DFT results

| crystal | case | functional | remark | result |
|---|---|---|---|---|
| w-AlN:B with B at 4.17% of cation sites | (0001) film, -3% epitaxial strain, one Al46B2N48 SQS supercell | r²SCAN | the same calculation in r2SCAN+rVV10 missed its lab check | thickness-extensional coupling factor squared, k_t² 2.0 % |
| bare copper(111) | reaction AlH3(NMe3) → AlH2(NMe3)* + H* (AlH3(NMe3) = trihydrido(trimethylamine)aluminium), 0.88 nm² supercell | optB88-vdW//r2SCAN+rVV10 | not checked against measurements | energy of the adsorbed products relative to the separated reactants, with surface annealing -1.59 eV |
| dissociation of AlH2Br into AlHBr and H in the gas phase | - | B2GP-PLYP-D3(BJ)//ωB97X-D3(BJ) | not checked against measurements | BDE(0 K) 3.44 eV |
| Si-doped InP (F-43m, 6.1×10²⁰ cm⁻³, 3.12% of P sites substituted) | periodically arranged neutral dopants, cell fixed to the undoped r2SCAN+rVV10 one | r²SCAN | not checked against measurements | SOC correction to EV − EF in a rigid-band model of the pristine host at equal hole density 0.028 eV |
| interstitial H in amorphous Ga-Zn oxide (Ga:Zn = 1:2) | charge -1, with H bonded to Zn at 1.62 Å, Zn at 1.70 Å, and 2.79 Å from the nearest O | r²SCAN | a learned potential made the glass; this method's wavenumbers just missed their lab check | largest harmonic wavenumber of the hydrogen vibrations 1568 1/cm; Bader charge on H -0.41 e |
| dissociative electron ionisation of an isolated MoBr(CO) molecule giving neutral Mo(CO), Br⁺ and 2 outgoing electrons | - | ωB97M-V//ωB97X-D3(BJ) | not checked against measurements | thermodynamic threshold (T = 0 K) 15.94 eV |
| the gas-phase ion-pair formation e⁻ + MoO2 → MoO⁺ + O⁻ + e⁻ | - | PBE0-D3(BJ)//ωB97X-D3(BJ) | not checked against measurements; a ground state's spin is unsure | thermodynamic threshold (T = 0 K) 12.42 eV |
| pseudomorphic Al0.25Ga0.75As on GaAs(001) | As atom (bonded to 4 Ga at 2.45 to 2.46 Å; 9.2 Å into the GaAs from the interface) in a stack | PBEsol ΔSCF on HSE06 geometries | atoms' shifts narrowly missed their lab check; one small model of the interface; the alloy is an ordered stand-in | core-level shift (CLS) of As 3d from its mean binding energy at interior sites of the GaAs 0.00 eV; initial-state ΔBE(As 3d) vs. mean line in the GaAs interior 0.00 eV; final-state part of the As 3d CLS (vs. GaAs interior mean) 0.00 eV |
| amorphous phase of In-Ga-Zn-O with 1:1:4 cation stoichiometry | O atom (bonded to 2 In, 1 Ga and 1 Zn; 3.93 Å from the defect) at an O vacancy holding two H (charge 0; as two H on metals; the missing O was bonded to 1 In and 3 Zn; nearest metals Zn at 1.9 Å, Zn at 2.1 Å, Zn at 2.3 Å, In at 2.6 Å and Zn at 3.1 Å) | HSE06 on r2SCAN geometries | such values missed their lab check; a learned potential made the glass | C_Q(¹⁷O) 3.93 MHz |
| amorphous phase of In-Ga-Zn-O with 4:2:3 cation stoichiometry | O atom (bonded to 2 In, 1 Ga and 1 Zn; 2.77 Å from the defect) at an O vacancy (charge 0; the missing O was bonded to 3 In and 1 Zn; nearest metals In at 1.9 Å, In at 2.2 Å, Zn at 2.3 Å, In at 2.3 Å and Zn at 3.2 Å) | r²SCAN | not checked against measurements; a learned potential made the glass; it may ionize in a larger cell; with the core hole its sign may differ | initial-state ΔBE(O 1s) vs. the O mean in the defect-free film 0.15 eV; initial-state chemical shift of the O 1s XPS binding energy from the same atom's defect-free value 0.27 eV |
| the gas-phase abstraction RuCl4 + SiH3 → RuCl3 + SiH3Cl | - | PBE0-D3(BJ)//ωB97X-D3(BJ) | the same calculation in ωB97M-V missed its lab check on activation energies; a ground state's spin is unsure | enthalpy of the doublet transition state relative to the separated reactants at 298 K -14.3 kJ mol⁻¹ |
| elementary step *SiFI → *SiI + *F on the Si/Ti-terminated (131) facet of TiSi2 (C54 structure, a < b < c) | - | rev-vdW-DF2 | - | r(F···Si) of the scissile bond in the transition structure 2.19 angstrom; TS imaginary mode frequency with a frozen slab (absolute value) 172 1/cm; net Bader charge on the adsorbate in the activated complex -0.86 e; ZPE correction to Ea,fwd -0.02 eV |